First-principles data

* Ga-Zn-O in the amorphous phase (Ga:Zn at. ratio 5:1), Ga atom (bonded to 5 O; 3.85 Å from the defect) at an O vacancy (charge 0; the missing O was bonded to 3 Ga; nearest metals Ga at 1.5 Å, Ga at 1.7 Å, Ga at 2.9 Å, Ga at 3.0 Å and Zn at 3.5 Å): HSE06 on r2SCAN geometries (remark: such values missed their lab check; a learned potential made the glass) ⁷¹Ga quadrupole coupling constant (C_Q) 13.1 MHz
* bond-breaking step HCHO* → HCO* + hydrogen adatom on ruthenium (0001) with a preadsorbed CH2CHCH2 density of 2.9 nm⁻², supercell area of 1.02 nm²: harmonic transition-state theory on RPBE//rev-vdW-DF2 log10 of the forward rate constant in s⁻¹ at 200 °C 11.9, log10 of the forward rate constant in s⁻¹ at 300 °C 12.2, log10 of the forward rate constant in s⁻¹ at 400 °C 12.3
* clean Ge(111)-2x2, adatom model, reaction H2S(g) → SH* + H* (dissociative adsorption; SH goes to the Ge adatom and H to the Ge rest atom) at an adatom and the nearest rest atom (bare Ge and bare Ge), 1.66 nm² supercell: transition-state theory on HSE06-D3(BJ)//r2SCAN+rVV10 (remark: r2SCAN+rVV10 missed its lab check on barriers) log rate (base 10, s⁻¹ per free site) with the gas at 1 Torr as the initial state, at 300 °C 3.2, log rate (base 10, s⁻¹ per free site) with the gas at 1 Torr as the initial state, at 400 °C 3.0, log rate (base 10, s⁻¹ per free site) with the gas at 1 Torr as the initial state, at 500 °C 2.9, common logarithm of the rate constant in s⁻¹ for the adsorbed reactant to cross the barrier at 300 °C 8.9, common logarithm of the rate constant in s⁻¹ for the adsorbed reactant to cross the barrier at 400 °C 9.1, common logarithm of the rate constant in s⁻¹ for the adsorbed reactant to cross the barrier at 500 °C 9.3
* clean (11-20) AlN, reaction GaCl3(g) → GaCl2* + Cl* (dissociative adsorption; GaCl2 goes to the Al atom and Cl to the N atom) at two bonded surface atoms (bare Al and bare N), cell area 1.07 nm²: r2SCAN+rVV10 (remark: charges from the smooth valence density) summed Bader charge of the atoms from the gas phase at the TS -1.07 e
* hydroxylated monoclinic HfO2(-111), with 2.3 terminal OH and 2.3 bridging OH per nm², intact adsorbed SiH3(NMe2), coverage 0.76 per nm²: r2SCAN on r2SCAN+rVV10 geometries change in the vacuum energy level from the adsorbate-free to the adsorbate-covered surface -0.19 eV
* wet-etch step in which aqueous F⁻ breaks the Si-O bond of the SiO2 cluster model SiF3-OSiH3, cluster-continuum, 1 added explicit waters, etchant at 1 M, addition–elimination via an adduct: r2SCAN-D4/SMD//B3LYP-D4 (remark: this method missed its lab check; no saddle was found, so a constrained structure stands in for it; with so few waters the separated reactants lie too high, so the etchant seems too reactive) ΔG at 25 °C from the separated reactants to the first transition state (Si–O bond formation with hydrogen transfer) 24.9 kJ mol⁻¹
* the reaction CH3CHCHC* → CH3CCHC* + H* on Rh(100): rev-vdW-DF2 d(C–H) at the transition state for the bond being cleaved 1.51 Å, magnitude of the imaginary frequency at the transition state in the rigid-slab approximation 756 1/cm, q_ads(TS), net Bader charge -0.35 e, ZPE difference between transition state and initial state -0.15 eV
* Al2O3 on Si(001), interstitial H (charge -1; 0.9 Å into the Si from the interface; nearest its centre are H at 0.0 Å, Si at 1.5 Å and O at 2.4 Å) in a stack: PBEsol on HSE06 geometries (remark: atoms' shifts narrowly missed their lab check; one small model of the interface) defect-induced initial-state O 1s CLS of a single atom at 3.7 Å from the centre of the defect -1.41 eV, defect-induced initial-state O 1s CLS of a single atom at 3.8 Å from the centre of the defect 0.80 eV, defect-induced initial-state Al 2p CLS of a single atom at 4.1 Å from the centre of the defect -0.75 eV, defect-induced initial-state O 1s CLS of a single atom at 4.1 Å from the centre of the defect -0.31 eV
* short-circuited Pt(111)/Hf0.5Zr0.5O2(111)/Pt(111) capacitor with the film in the ferroelectric Pca2_1 phase, 6 cation planes thick, ordered alloy, fcc Pt strained to fit the film, abrupt single-domain model, polarization counted from cubic fluorite, with 1/2 O added for each outermost cation at its top interface, polarized away from the top interface: PBEsol on r2SCAN+rVV10 geometries (remark: not checked against measurements; an electrode reconstructed; an electrode reconstructed in the reference capacitor; includes any change in the interface's reconstruction) O insertion energy at the stoichiometric interface (μ_O from O2 at 0 K, no correction applied) -0.74 eV per O added
* Ge(110):H, neutral Se atom on Ge's site, 1.36 nm² supercell: r2SCAN+rVV10 (remark: includes a rearrangement of the surface) average Se–host bond length for Se in the second atomic layer 2.52 Å
* Ga-Zn-O in the amorphous phase (Ga:Zn at. ratio 1:2), O atom (bonded to 2 Ga and 2 Zn; 3.19 Å from the defect) at interstitial H (charge -1; as a hydroxyl; nearest metals Zn at 2.2 Å, Zn at 2.4 Å, Zn at 2.4 Å, Zn at 2.4 Å and Zn at 2.7 Å): LAK on r2SCAN geometries (remark: such values missed their lab check; a learned potential made the glass; metals trap two of the electrons, and in HSE06 such forms are almost never as stable as charge +1; includes a lasting rearrangement of the glass; the sign means little, as η is near 1) oxygen-17 quadrupolar coupling C_Q -3.24 MHz
* reaction Ir(CH2CHCHCH2)(Cp)* → Ir(CH2CHCCH2)(Cp)* + H* on Ir(111) precovered with 1.9 (Cp) per nm², supercell area of 1.61 nm²: r2SCAN+rVV10//rev-vdW-DF2 (remark: the same calculation in rev-vdW-DF2 missed its lab check on clean surfaces' barriers; the layer has a lower arrangement that the search missed; it binds differently on the clean surface) transition-state energy relative to that on the clean surface, both referenced to the gas phase 0.15 eV